Calculated properties

Crystal  Space group  Case  Method  Remark  Result
BaCrRuH6  C2/c, no. 15  -  r²SCAN  -  max. AM spin splitting 0.66 eV; average AM spin splitting 0.232 eV; energy of the lowest non-altermagnetic order relative to the lowest altermagnetic order 7.2 meV per magnetic atom
scheelite-type SrZnF4  -  -  GGA-PBE  -  magnetization M 0.0 Bohr magnetons per atom
PrZnGa  P-6m2, no. 187  -  r²SCAN  4f moments left out  magnetization M 0.0 Bohr magnetons per atom
NaAu2Ga2  C2/m  -  r²SCAN  -  enthalpy of formation -0.3 eV/atom
YZrO2N  P-3m1  -  r²SCAN  -  ρ 5.88 g/cm^3; E_hull (compound itself excluded from the hull) 115 meV per atom; E_coh 7.10 eV/atom
FeMoCl6  R-3  -  r2SCAN+U+rVV10  -  average volume per atom 22 Å³ per atom
SmBiPo  P4/nmm, no. 129  -  r2SCAN+rVV10  -  ρ 9.99 g/cm^3; E_hull (compound itself excluded from the hull) -74 meV per atom; total density of states (TDOS) at EF 0.27 per eV per atom
Lu3O4Cl  R-3m, no. 166  -  r²SCAN  -  average volume per atom 15 Å³ per atom
Cu2FeGaS4  C2  -  r2SCAN+rVV10  -  ρ 4.37 g/cm^3; E_hull (compound itself excluded from the hull) 1 meV per atom; E_coh 4.19 eV/atom
K2AgFeCl6  P21/c, no. 14  -  r2SCAN+U+rVV10  -  ρ 3.09 g/cm^3; E_hull (compound itself excluded from the hull) -21 meV per atom
HfTi2N3Br3  Pmmn  gap: HSE06, wavelength: 589, thickness: 500  PBE with independent particles and HSE06's gap, where absorption reaches 1 per μm  -  photon energy at α = 1 × 10⁴ cm⁻¹ 1.47 eV
AgS2Cl6  P-1, no. 2  -  r2SCAN+rVV10  -  magnetization M 0.0 Bohr magnetons per atom
ordered Na0.5Li0.5LuO2  Cccm, no. 66  -  HSE06  -  average volume per atom 12 Å³ per atom
Tl5YS4  R3m, no. 160  -  r2SCAN+rVV10  -  shear elastic modulus 14 GPa; Young's modulus 35.9 GPa
V3Co2Ru4Be3  P3m1, no. 156  -  r²SCAN  -  enthalpy of formation -0.4 eV/atom
Ti2Mn2H  Imma  -  r²SCAN  -  maximum atomic magnetic moment μ_max 2.70 μ_B; μ_0M_s 0.16 T; magnitude of the spin polarization at the Fermi level 7 %
Rb2Pb(SeO4)2  R-3m, no. 166  -  HSE06  -  calculated energy gap 5.3 eV
Bi2CoFeO6  P1, no. 1  -  r2SCAN+U  -  ρ 8.62 g/cm^3; E_hull (compound itself excluded from the hull) 50 meV per atom
CeMnAsO  P4/nmm, no. 129  -  r²SCAN  -  ρ 6.40 g/cm^3; E_hull (compound itself excluded from the hull) -145 meV per atom; E_coh 5.37 eV/atom
VNiB3  Cmcm, no. 63  -  r²SCAN  -  maximum atomic magnetic moment μ_max 0.17 μ_B; μ_0M_s 0.00 T; magnitude of the spin polarization at the Fermi level 0.0 %; energy advantage of parallel spin alignment over the best alternative arrangement -1 meV per magnetic atom
CsCdGaS3  P2221, no. 17  -  HSE06  -  calculated energy gap 3.0 eV
CsLiMgI4  I222, no. 23  -  r²SCAN  -  E_hull (compound itself excluded from the hull) 8 meV per atom
La3YN4  P4/mmm, no. 123  -  HSE06  -  calculated direct gap Eg^dir 0.67 eV
Na2TeI6  P-31c, no. 163  -  r2SCAN+rVV10  -  magnetization M 0.0 Bohr magnetons per atom
PrBi2O4I  P4/mmm, no. 123  -  r2SCAN+rVV10  -  enthalpy of formation -2.1 eV/atom
BC8N  R3m, no. 160  -  GGA-PBE  -  magnetization M 0.0 Bohr magnetons per atom
Ba2CoO3  Cmcm, no. 63  -  r2SCAN+U  -  average volume per atom 19 Å³ per atom
CaFeNiAs2  I-4m2  -  r²SCAN  -  ρ 5.82 g/cm^3; E_hull (compound itself excluded from the hull) 8 meV per atom; E_coh 4.07 eV/atom; total density of states (TDOS) at EF 0.39 per eV per atom
K2LiYF6  Fm-3m, no. 225  -  r²SCAN  -  average volume per atom 15 Å³ per atom
NiCoF6  P-1  -  r2SCAN+U  -  enthalpy of formation -2.0 eV/atom
ZrMoSi  Pnma, no. 62  -  r²SCAN  -  B0 187 GPa
Cs3SbF6  I4, no. 79  -  r2SCAN+rVV10  -  magnetization M 0.0 Bohr magnetons per atom